- N2H4* on Ir(111) at an acac precoverage of 3.1 nm⁻², 1.61 nm² cell, acac: acetylacetonate: optB88-vdW//rev-vdW-DF2 (remark: the same calculation in rev-vdW-DF2 missed its lab check on clean surfaces; the layer rearranges into a higher form than its reference, and a lower one may exist; the layer has a lower arrangement that the search missed; the search may have missed a lower arrangement of the layer) adsorption energy (negative values indicate binding) -1.46 eV
- trimethyl(pyrrolidino)silane adsorbed on amorphous SiO2 with 4.1 OH per nm², associative (non-dissociative) adsorption at 0.69 nm⁻²: HSE06-D3//r²SCAN+rVV10 (remark: the same calculation in r2SCAN+rVV10 missed its lab check; one small patch, and a learned potential made the glass; the surface is metastable, as it has a lower form; at best metastable, as a reacted form is lower in r2SCAN+rVV10) E_ads (negative for stable adsorption) -1.23 eV
- atomic F adsorbed on hydroxylated α-Al2O3(0001), with 5.1 terminal OH and 5.1 bridging OH per nm², adsorbate density 0.73 nm^-2: HSE06-D3//r²SCAN+rVV10 (remark: not checked against measurements; the gap nearly closes, so it's sensitive to the cell and method; a bond of the surface opens) E_ads (negative for stable adsorption) -1.76 eV, energy of adsorption from half an isolated F2 molecule -0.99 eV
- CH3CHO adsorbed on Ru/Si-terminated CsCl-type RuSi(110): optB88-vdW//rev-vdW-DF2 (remark: the same calculation in rev-vdW-DF2 missed its lab check) adsorption energy (negative values indicate binding) -0.85 eV, ΔE_f (vs. CH4(g), H2O(g), H2(g)) 1.63 eV
- TiI4 adsorbed on bare C54-TiSi2(001), coverage 0.64 per nm², intact: r²SCAN+rVV10 (remark: not checked against measurements; partly dissociated, with a bond stretched by over 18%; the thin slab distorts; the surface is metastable, as it has a lower form) E_ads (negative for stable adsorption) -5.40 eV
- H2O adsorbed on OH-terminated Si(111), with one OH on each top Si atom, associative (non-dissociative) adsorption at 0.87 nm⁻²: RPA@PBEsol//r²SCAN+rVV10 (remark: not checked against measurements; an idealized termination) E_ads (negative for stable adsorption) -0.64 eV
- SiH(NMe2)3 adsorbed on bare anatase TiO2(101), coverage 0.86 per nm², intact: rev-vdW-DF2//r²SCAN+rVV10 (remark: not checked against measurements; at best metastable, as a reacted form is lower in r2SCAN+rVV10) E_ads (negative for stable adsorption) -1.19 eV
- NH over a complete fcc-hollow H adlayer on Ru(0001), associative (non-dissociative) adsorption at 0.99 nm⁻²: r²SCAN+rVV10 (remark: not checked against measurements; at best metastable, as a reacted form is lower in r2SCAN+rVV10; a bond of the surface opens) E_ads (negative for stable adsorption) -3.88 eV
- hexafluoroacetylacetone (enol) adsorbed on fluorinated β-Ga2O3(010), with 2.9 terminal F and 8.7 bridging F per nm², associative (non-dissociative) adsorption at 0.73 nm⁻²: rev-vdW-DF2//r²SCAN+rVV10 (remark: not checked against measurements; the surface is metastable, as it has a lower form) E_ads (negative for stable adsorption) -1.14 eV
- methanol on clean Ni(111), associative (non-dissociative) adsorption at 1.20 nm⁻²: rev-vdW-DF2 (remark: the same calculation in r2SCAN+rVV10 missed its lab check) E_ads (negative for stable adsorption) -0.58 eV
- Cr(CO)6 on amorphous HfO2 with 6.7 OH/nm², associative (non-dissociative) adsorption at 0.84 nm⁻²: ωB97M-V//r²SCAN+rVV10 (remark: not checked against measurements; one small patch, and a learned potential made the glass) E_ads (negative for stable adsorption) -0.80 eV
- CH3C(CH3)NH adsorbed on the Si-terminated Mo3Si(110) surface: rev-vdW-DF2 (remark: this method missed its lab check) adsorption energy (negative values indicate binding) -1.39 eV, ΔE_f (vs. CH4(g), NH3(g), H2(g)) 1.73 eV
- Ru(CO)5 adsorbed on the Al-terminated RuAl(100) surface: rev-vdW-DF2 (remark: this method missed its lab check) adsorption energy (negative values indicate binding) -2.18 eV, formation energy ΔE_f with respect to solid ruthenium and gaseous CH4, H2O and H2 8.16 eV
- cyclo-C(CH2CH3)(SiH3)CHCHCHCH adsorbed on the Co/Si-terminated CoSi2(110) surface: r²SCAN+rVV10//rev-vdW-DF2 (remark: the same calculation in rev-vdW-DF2 missed its lab check) adsorption energy (negative values indicate binding) -1.94 eV, ΔE_f (vs. CH4(g), SiH4(g), H2(g)) 6.22 eV
- 1,2,4-triazole adsorbed on TiN(111), with a full layer of O in the places of the next N, associative (non-dissociative) adsorption at 1.08 nm⁻²: r²SCAN+rVV10 (remark: not checked against measurements; an idealized termination; a bond of the surface opens) E_ads (negative for stable adsorption) -0.79 eV
- BuSH adsorbed on β-Si3N4(0001) with 6.0 NH2 and 6.0 NH per nm², associative (non-dissociative) adsorption at 0.67 nm⁻²: r²SCAN+rVV10 (remark: not checked against measurements) E_ads (negative for stable adsorption) -0.52 eV
- SiH3F adsorbed on the Si-terminated TaSi2(10-12) surface: optB88-vdW//rev-vdW-DF2 (remark: the same calculation in rev-vdW-DF2 missed its lab check; some starts fell apart, so it may be short-lived) adsorption energy (negative values indicate binding) -0.83 eV, ΔE_f (vs. HF(g), SiH4(g), H2(g)) -1.99 eV
- Cl-precovered Rh(111) (4.0 Cl per nm²) with adsorbed BH3, slab cell with a surface area of 1.01 nm²: r²SCAN+rVV10//rev-vdW-DF2 (remark: the same calculation in rev-vdW-DF2 missed its lab check on clean surfaces; the slab's lower magnetic state isn't used) adsorption energy (negative values indicate binding) -2.68 eV, E_ads − E_ads(clean surface), positive if weaker 0.36 eV
- N2O adsorbed on hydroxylated wurtzite ZnO(0001) with 5.6 bridging OH per nm², associative (non-dissociative) adsorption at 0.92 nm⁻²: r²SCAN+rVV10 (remark: not checked against measurements; the slab has an unscreened polarization field) E_ads (negative for stable adsorption) -0.35 eV
- acetic acid adsorbed on fluorinated monoclinic ZrO2(-111), with 18.0 F per nm², associative (non-dissociative) adsorption at 0.75 nm⁻²: RPBE-D3//r²SCAN+rVV10 (remark: not checked against measurements; the surface is metastable, as it has a lower form; a bond of the surface opens) E_ads (negative for stable adsorption) -0.92 eV
- H2S/H:4H-SiC(0001), with each top-layer Si bonded to a single H, associative (non-dissociative) adsorption at 1.02 nm⁻²: r²SCAN+rVV10 (remark: not checked against measurements) E_ads (negative for stable adsorption) -0.11 eV
- HF adsorbed on fluorinated MgO(111), with 13.1 bridging F per nm², associative (non-dissociative) adsorption at 1.09 nm⁻²: r²SCAN+rVV10 (remark: not checked against measurements) E_ads (negative for stable adsorption) -0.16 eV
- Ru(EtCp)2 adsorbed on a free monolayer of h-BN, associative (non-dissociative) adsorption at 0.74 nm⁻²: RPBE-D3//r²SCAN+rVV10 (remark: not checked against measurements) E_ads (negative for stable adsorption) -0.68 eV
- Pt(MeCp)Me3 adsorbed on a free monolayer of MoS2, associative (non-dissociative) adsorption at 0.72 nm⁻²: RPBE-D3//r²SCAN+rVV10 (remark: not checked against measurements) E_ads (negative for stable adsorption) -0.66 eV